Computed values

FeRbSe$_{2}$ in C2/c, As incorporated on the Se sublattice ($\mathrm{As_{Se}}$), substitution level 1/16; HSE06; computed largest gap near E$_{F}$ 1.033 eV; computed HOMO-LUMO gap 1.033 eV; total magnetic moment per cell 1 Bohr magnetons; largest on-site spin moment 3.739 Bohr magnetons
Ga$_{2}$In$_{3}$P$_{4}$As in Cm, neutral In on the Ga site ($\mathrm{In_{Ga}}$) (site 1 of 2), periodic cell with 30 atoms; SCAN+rVV10; computed largest gap near E$_{F}$ 0.974 eV; computed HOMO-LUMO gap 0.974 eV